Computed values

PtSiCSn [P3m1], on the lattice of GeSiCSn; optB88-vdW; calculated band gap: 0.0 eV
Si3C2Ge [Pm]; PET-OMat-S (machine-learned potential); shear modulus (Hill average): 90.78 GPa; Young's modulus (Hill average): 223.2 GPa
monoclinic Mg5Cd2O7 [C2/m, No. 12], -1% biaxial strain parallel to (001); GGA-PBEsol; energy relative to the unstrained cell: 1.951 meV/atom; mean in-plane stress, positive in tension: -3.058 GPa
tetragonal K2HgF4 [I4/mmm, No. 139]; SevenNet-0+D3(BJ) (machine-learned potential); energy of formation: -2.2 eV per atom
fluorite-type MgF2; r²SCAN; lowest optical phonon at the zone centre (negative if imaginary): 256.7 cm⁻¹; mean electronic relative permittivity: 2.061 [expt.: MgF2 (rutile, P42/mnm): electronic permittivity = 1.9]
Be3CoO4 [I-42m]; r2SCAN+rVV10; elastic Debye temperature: 868.5 K
monoclinic TiSiO4 [P2, No. 3], uniaxial [010] strain of +1.6%; revPBE; calculated smallest direct gap: 4.032 eV
trigonal ordered InSe0.75S0.25 [P3m1, No. 156]; MACE-MPA-0+D3(BJ) (machine-learned potential) (remark: without LO-TO splitting); top optical phonon: 265 cm⁻¹
W2MoGeSi5 [Cm], +3% biaxial strain in the (100) plane; r²SCAN; density of states within about 0.2 eV of the Fermi level: 0.095 states/eV per atom; energy relative to the unstrained cell: 39.09 meV/atom; mean in-plane stress, positive in tension: 14.40 GPa
trigonal RuCo2Si6 [P-3m1, No. 164]; PET-OMat-S (machine-learned potential); shear modulus (Hill average): 52.64 GPa; Young's modulus (Hill average): 141.7 GPa; elastic constant C11: 212.2 GPa; elastic constant C12: 103.9 GPa; elastic constant C13: 132.0 GPa; elastic constant C33: 227.4 GPa
tetragonal Hf2Ta3Nb2C7 [I4mm, No. 107], +2% biaxial strain parallel to (001); MACE-MPA-0 (machine-learned potential); volume: 12 Å³ per atom
monoclinic ordered In0.25Al0.75As [Pm, No. 6]; PBE+D3; calculated smallest direct gap: 0.996 eV